Computed values

| crystal | symmetry | case | functional | result |
|---|---|---|---|---|
| Sr$_{2}$TiNbO$_{6}$ | I4/m, tetragonal | ε_[110] = +3%, uniaxial | PBEsol+DMFT | maximum long-time d-shell magnetic moment in the paramagnetic phase 0.151 μB; maximum instantaneous local moment of a d shell 1.432 μB; mass enhancement m*/m 1.236 |
| antiperovskite Sr$_{3}$SnO | - | - | vdW-DF2 | volume 29 Å³ per atom |